Calculated properties

Ba4Ag2O(100) surface (P21/m, No. 11), 14.6 Å thick film; BEEF-vdW; mean density of states in a window of roughly ±0.2 eV centred on EF: 0.743 states/eV per atom
Sr2ZnO2I2 (I4/mmm, No. 139); rVV10; bulk modulus B0: 36 GPa
Mg6Y6PdPtAg2Al2 (P-6); GGA-PBEsol; calculated bandgap energy: 0.00 eV
NaBaSrO6I (F-43m, No. 216); LDA; mean atomic volume: 13.3 Å3/atom
ZrSe3 (P21/m), Bi substituting for Se (site 2 of 3), 1 in 24; BEEF-vdW; calculated energy gap between occupied and unoccupied states: 0.000 eV
Hf10Ga6C (P-31m, No. 162); r²SCAN; mean atomic volume: 18.4 Å3/atom
Ta2NbWS8 (Pmm2, No. 25), Br replacing S (BrS) (site 4 of 4), 1 of 32 replaced; HSE06+D3(BJ); mean density of states in a window of roughly ±0.4 eV centred on EF: 0.360 states/eV per atom
HfTiCu (P4/nmm, No. 129); MACE-MPA-0 (machine-learned potential); mean atomic volume: 17.2 Å3/atom
Fe5Co6Ga (Immm, No. 71), neutral vacant Fe site (VFe) (site 1 of 3), simulation box of 24 atoms; r2SCAN+rVV10; mean density of states in a window of roughly ±0.4 eV centred on EF: 0.510 states/eV per atom; near-EF spin polarization: -39.25 %; net spin magnetisation per cell: 44.55 μ_B; maximum spin magnetic moment on a single atom: 3.005 μ_B
YNiZnSi2 (I-4m2, No. 119); r2SCAN-L (remark: doubtful: it includes the strain energy of another functional's geometry); formation enthalpy: -0.62 eV per atom
Fe7Co5PdNi (P4mm, No. 99), Ru replacing Co (RuCo) (site 3 of 5), dopant: Ru, 20%; GGA-PBEsol; mean density of states in a window of roughly ±0.4 eV centred on EF: 0.979 states/eV per atom; near-EF spin polarization: -44.27 %; net spin magnetisation per cell: 25.52 μ_B; maximum spin magnetic moment on a single atom: 2.832 μ_B
2H-gallium monosulfide, Ru replacing Ga (RuGa), 1 of 16 replaced; RS-DDH (remark: doubtful); calculated maximum bandgap in the neighbourhood of the Fermi energy: 0.273 eV; calculated energy gap between occupied and unoccupied states: 0.000 eV; net spin magnetisation per cell: 0.500 μ_B; maximum spin magnetic moment on a single atom: 0.382 μ_B; vs lab value: undoped GaS (P63/mmc): band gap = 2.5 eV